DFT results

With RPBE-D3//r²SCAN+rVV10, we obtain for NbCl5 adsorbed on α-cristobalite SiO2(101) with 2.4 –OSi(CH3)3 and 2.4 –OH per nm² (molecular adsorption, coverage 0.61 nm⁻²) (remark: not checked against measurements; distant slab atoms move, so it may depend on the cell's size; one of several forms of this termination) an adsorption energy (negative if bound) of -0.43 eV.

Calculations on CO adsorbed on fluorinated rutile TiO2(110), with 5.2 terminal F and 5.2 bridging F per nm² (coverage 0.87 per nm², intact) with r²SCAN+rVV10 (remark: not checked against measurements; depends on the slab's thickness; the surface is metastable, as it has a lower form) yield an adsorption energy (negative if bound) of -0.14 eV.

Calculations on C2H6 adsorbed on the Ir (111) facet with optB88-vdW//rev-vdW-DF2 (remark: the same calculation in rev-vdW-DF2 missed its lab check) yield an adsorption energy (negative if bound) of -0.32 eV and a formation energy (against CH4(g) and H2(g)) of 0.39 eV.

With RPBE-D3//r²SCAN+rVV10, we obtain for SiMe3(OMe) adsorbed on amorphous Si3N4 with 4.3 NH2 and 4.3 NH per nm² (molecular adsorption, coverage 0.86 nm⁻²) (remark: not checked against measurements; one small patch, and a learned potential made the glass; the surface is metastable, as it has a lower form) an adsorption energy (negative if bound) of -0.70 eV.